DFT results

| Compound | Symmetry | Case | Functional | Remark | Result | experiment |
|---|---|---|---|---|---|---|
| Sr5S4Se | C2/m | - | SevenNet-0 (machine-learned potential) | - | mean atomic volume 29 Å³/atom | - |
| tetragonal InB4PAs4 | I-4 | - | DFT (PBEsol) | - | average electronic part of the relative permittivity 12.35; isotropically averaged refractive index n(λ → ∞) 3.514 | - |
| WNbC | P-3m1 | - | HSE06 hybrid DFT | - | mean atomic volume 13 Å³/atom | - |
| cubic Sc3ZnN | Pm-3m | - | DFT (PBEsol) | doubtful: the average over energy may be far from the value at the Fermi level itself, and can even change the other way | electronic density of states near the Fermi level (within about 0.2 eV) 1.148 states/eV per atom | - |
| VWCN | Pm | - | DFT (PBEsol) | - | ΔE_f -0.7 eV per atom | - |
| quartz-type aluminum arsenate | - | +1.5% biaxial strain in the (0001) plane, other dimensions held | DFT (PBEsol) | without LO-TO splitting | highest-frequency Γ mode without LO–TO splitting 992 1/cm | - |
| tetragonal AuCuIn4 | P4/mmm | +1% biaxial strain in the (110) plane, other dimensions held | DFT (PBEsol) | without LO-TO splitting | highest-frequency Γ mode without LO–TO splitting 159 1/cm | - |
| TiMo2CN2 | P3m1 | - | PET-OMat-S (machine-learned potential) | - | mean atomic volume 10 Å³/atom | - |
| NiCu3Ga2 | P-3m1 | - | DFT (PBEsol) | - | electronic density of states near the Fermi level (within about 0.2 eV) 0.519 states/eV per atom; G_H 35.35 GPa; aggregate Young's modulus Y (VRH) 97.73 GPa; single-crystal elastic constant C11 175.4 GPa; single-crystal elastic constant C12 130.2 GPa; single-crystal elastic constant C13 95.15 GPa | - |
| Pb4CGe3 | P3m1 | - | HISS | - | electronic density of states near the Fermi level (within about 0.2 eV) 0.207 states/eV per atom | - |
| Mg4SSeTe2 | Amm2 | - | PET-OMat-S (machine-learned potential) | - | bulk modulus B_0 39 GPa | - |
| monoclinic Sr2CrNbO6 | C2/m | at 2 GPa | r²SCAN+rVV10 | not the ground state | maximum local spin moment 2.475 μB | - |
| monoclinic ordered BeZn0.5Cd0.5Se2 | Pm | - | DFT (PBEsol) | - | mean atomic volume 21 Å³/atom | - |
| rhombohedral ordered SnSe0.2Te0.8 | R-3m | - | SevenNet-0 (machine-learned potential) | - | G_H 22.10 GPa; aggregate Young's modulus Y (VRH) 56.39 GPa; single-crystal elastic constant C11 70.40 GPa; single-crystal elastic constant C12 22.70 GPa; single-crystal elastic constant C13 33.45 GPa; single-crystal elastic constant C33 56.92 GPa | - |
| tetragonal Mg4VO5 | I4/m | - | TASK | not the ground state | magnetic moment 0.3 μB per atom | - |
| orthorhombic Al2NP | Pmc2_1 | -3% biaxial strain in the (010) plane, other dimensions held | ωB97X | - | calculated minimum direct energy gap 6.397 eV | - |
| hexagonal K2HfH6 | P-62m | +1.5% biaxial strain in the (0001) plane | r2SCAN meta-GGA | - | mean atomic volume 13 Å³/atom | - |
| rhombohedral potassium hydrosulfide | R3m | - | r²SCAN+SOC | - | mean atomic volume 23 Å³/atom | - |
| monoclinic ordered BaAl0.5Ga1.5Se4 | Pm | - | r2SCAN meta-GGA | - | conduction-band effective mass 0.43 mₑ | - |
| trigonal LaIrCoO6 | P312 | - | PBEsol+SOC | doubtful | calculated band gap 0.0 eV | - |
| orthorhombic CaIr2Ge2 | Fmmm | - | PET-OMAD-S (machine-learned potential) | - | mean atomic volume 18 Å³/atom | - |
| orthorhombic arsenic trisulfide | Pnma | - | DSH | - | calculated band gap 1.8 eV | As2S3 (phase not stated): band gap = 2.6 eV |
| TaRh2Ni | P4/mmm | - | RPA@r²SCAN | - | ΔE_f -0.5 eV per atom | - |
| tetragonal Mg3Pd2Cu | P4/mmm | - | vdW-DF2 | - | mean atomic volume 17 Å³/atom | - |